Computed values

Pt_3/ML-MoTe2 (ML = monolayer), energetically preferred 3D or upright adsorption geometry by r²SCAN+rVV10 => shortest Pt-Pt bond length in the cluster 2.50 Å, d_min to surface Te 2.50 Å, sum of the Bader charges of the cluster atoms -1.00 e, net Hirshfeld spin moment of the cluster 0.0 μ_B, adhesion energy relative to the free cluster frozen in its supported geometry (positive = bound) 5.30 eV